First-principles data

Task: estimate the AM05 result for Cs2LaYZn2Te6 (C2/m) (+2% uniaxial strain along [001]).
Answer: calculated band gap E_g 1.5 eV

Q: What does PBEsol give for Hg3SeTe2 (P3m1)?
A: The unit cell dimension a is 4.522 Å, the c-axis length is 11.06 Å, the mass density is 7.938 g/cc, the average nearest-neighbour interatomic distance is 2.739 Å, the smallest first-neighbour distance of tellurium is 2.794 Å and the distance from tellurium to the furthest atom in its first coordination sphere is 2.822 Å.